Computed values

Crystal	Space group	Theory	Incompressibility [GPa]
palladium silver antimonide (PdAgSb4)	P4/mmm	r2SCAN meta-GGA	77
In3Rh3Nb3LiNa2	Imm2	r2SCAN meta-GGA	136
intermetallic ZrTi5NbBi	Amm2	r2SCAN meta-GGA	110
intermetallic Ti10AlGa	C2/m	PET-OMat-S (machine-learned potential)	105
In5PAs3Sb	Imm2	DFT (PBEsol)	54
Zr4Si5Ge3	Cm	DFT (PBEsol)	129
CoPd2	C2/m	DFT (PBEsol)	206
intermetallic LaAu4Ag2	I4/mmm	DFT (PBEsol)	119